Computed values

HISS gives an N vacancy plus H close to the interface between Si3N4 and a polar face of GaN (6.0 Å into the GaN from interface 2, the N face, (000-1), of GaN against Si3N4) (remark: one site in one model; the passivant doesn't stay bonded at the defect; not checked against measurements) a final-minus-initial energy of the passivation reaction, exchanging atoms with molecular H2, at E_F = E_v + E_g/2 of GaN of 0.15 eV.